First-principles data

## film of cubic AuZn(100) on orthorhombic GeAsSe(001)
r2SCAN+rVV10 results
shortest interatomic distance across the interface: 2.44 angstrom
interface dipole (ID): -0.251 eV

## monoclinic LuNbO$_4$(110) deposited on tetragonal Ca$_4$As$_2$O(001)
r2SCAN+rVV10 with HSE06 band edges results
barrier height for holes going from the film to the substrate: -4.00 eV
barrier height for electrons going from the substrate to the film: -0.656 eV